DFT results

Compound; Symmetry; Functional; Magnetization M [μ_B/atom]
strontium zinc aluminum germanide (SrZn2Al2Ge2); No. 166; r2SCAN; 0.00